Computed values

When triclinic CsHS6 (P-1) is calculated with r2SCAN+rVV10, the theoretical band gap is 1.76 eV.

When monoclinic Ga3Rh2Sc2 (C2/m) is calculated with r2SCAN meta-GGA, the states at the Fermi level is 0.46 per eV per atom.

We ran r2SCAN + spin-orbit coupling on rhombohedral O24Rb4Te3V6 (R-3c) and found that its valence spin splitting is 0.00 meV, its valence spin splitting coefficient α is 0.00 eV Å, its conduction spin splitting is 0.00 meV and its conduction spin splitting coefficient α is 0.00 eV Å.

We ran r2SCAN meta-GGA on Cs2NbF6 (Cmcm) and found that its energy above hull is 0.0 meV/atom, its cohesive energy is 4.73 eV/atom and its density is 4.51 g/cm³.

We ran r2SCAN meta-GGA on monoclinic Na6S7Sn2 (C2/c) and found that its field gradient Vzz (Sn) is 9.28 ×10²¹ V/m² and its field gradient's asymmetry (Sn) is 0.25.

We ran r2SCAN meta-GGA on orthorhombic Bi2CaO8Ta (Cmmm) and found that its colour CIELAB (L*) is 49, its colour CIELAB (a*) is -3, its colour CIELAB (b*) is -5 and its colour CIELAB (C*) is 6.

We ran r2SCAN meta-GGA on tetragonal BiPd2Sc2 (P4/mbm) and found that its mean Bader basin volume (Sc) is 11.3 Å³, its mean Bader basin volume (Pd) is 23.6 Å³ and its mean Bader basin volume (Bi) is 29.1 Å³.

When NaCoF3 (Cmcm) is calculated with r2SCAN+U, the energy above hull is 15 meV/atom and the density is 4.05 g/cm³.